Simulation summary

With HSE, we obtain for Ca₂CrI₆ (calcium chromium iodide) (P3̄1m, no. 162) (under 1 GPa) a computed band gap of 0.00 eV. Calculations on the V-Ni compound VNi (P4/mmm, no. 123) (under uniaxial strain of +1% in the [001] direction, other dimensions fixed) with GGA-PBEsol yield a computed band gap of 0.00 eV. Calculations on C₂₀H₈N₂S₄ (P2₁, no. 4) (under 1.5 GPa) with HSE12 yield a computed band gap of 2.55 eV. Calculations on the Co-Sn compound CoSn₂ (I4/mcm, no. 140) (under uniaxial strain of -2.25% in the [001] direction, other dimensions fixed) with optB88-vdW yield a computed band gap of 0.00 eV. Calculations on ScO₂ (scandium oxide) (C2/m, no. 12) (biaxially strained by -1.2% in the (001) plane) with AM05 yield a computed band gap of 3.27 eV. Calculations on Mn₂Ti₂CSi₂ (I4/mmm, no. 139) (lattice parameters set to Mn₂Zr₂CSi₂ values) with HSE yield a computed band gap of 0.00 eV. With GGA-PBEsol, we obtain for the Nb-Fe-Au compound Nb₅Fe₄Au (P4/mmm, no. 123) a computed band gap of 0.00 eV. Calculations on Hg₃Zn₃Se₄Te₂ (Cm, no. 8) (biaxially strained by +0.8% in the (100) plane) with r²SCAN yield a computed band gap of 0.28 eV. With evGW0@r²SCAN, we obtain for CsAuZnSe₂ (cesium gold zinc selenide) (Cmme, no. 67) a computed band gap of 3.07 eV. Calculations on spinel CdIn₂O₄ (Fd3̄m, no. 227) (under 4 GPa) with HSE yield a computed band gap of 2.65 eV. Calculations on the Au-Zn-Ga compound Au₉ZnGa₂ (P4/mmm, no. 123) with GGA-PBEsol yield a computed band gap of 0.00 eV. With HSE, we obtain for SrCu₆F₈ (strontium copper fluoride) (R3̄, no. 148) (biaxially strained by +2.25% in the (0001) plane) a computed band gap of 1.89 eV. Calculations on Ni₅GeSi (P4/mmm, no. 123) with HSE yield a computed band gap of 0.00 eV. Calculations on tetragonal Mo₅Si₃ (I4/mcm, no. 140) (under uniaxial strain of +1.5% in the [110] direction, other dimensions fixed) with GGA-PBEsol yield a computed band gap of 0.00 eV. Experimentally, unstrained Mo5Si3 (I4/mcm) has a band gap of 0 eV (metallic, no gap). Calculations on HfFePtSi2 (I-4m2) (on the lattice of HfFeNiSi2) with WC yield a computed band gap of 0.00 eV. Calculations on ScAgV2O7 (C2) (-2.4% uniaxial strain along [100]) with MN12-SX yield a computed band gap of 3.42 eV.